[DFT (r2SCAN)] CuMnTeS [R3m]: plasma frequency = 2.78 eV, rms Fermi velocity = 3.69 ×10⁵ m/s, resistivity times mean free path = 25.6 ×10⁻¹⁶ Ω m², lowest plasma frequency = 1.83 eV, highest plasma frequency = 3.15 eV, resistivity times mean free path along best axis = 20.2 ×10⁻¹⁶ Ω m²
[DFT (r2SCAN)] Mg8RhAg2 [Immm]: plasma frequency = 5.19 eV, rms Fermi velocity = 8.15 ×10⁵ m/s, resistivity times mean free path = 15.5 ×10⁻¹⁶ Ω m², lowest plasma frequency = 4.11 eV, highest plasma frequency = 6.23 eV, resistivity times mean free path along best axis = 11.2 ×10⁻¹⁶ Ω m²